Computed values

| compound | system | theory | remark | bond length F-Al (to the surface) [Å] | height above the adsorbate-free surface's top heavy atom [Å] |
|---|---|---|---|---|---|
| clean Al(111) surface | F atom (bonded to Al of the surface; one of 2 alike) of reacted F2 (split into 2 × F (on Al)), coverage 0.91 per nm² | r²SCAN+rVV10 | other products may be lower | 1.68 | 2.1 |